{"compound": "gas-phase dissociative ionization e⁻ + GeH2(tBu) → GeH2⁺ (as loosely held pieces) + tBu + 2 e⁻", "method": "ωB97M-V//ωB97X-D3(BJ)", "remark": "not checked against measurements", "thermochemical threshold Eth(0 K) [eV]": 10.46}
{"compound": "gas-phase dissociative ionization e⁻ + SeCl(OiPr) → Se(OiPr)⁺ + Cl + 2 e⁻", "method": "PBE0-D3(BJ)//ωB97X-D3(BJ)", "remark": "not checked against measurements", "thermochemical threshold Eth(0 K) [eV]": 11.00}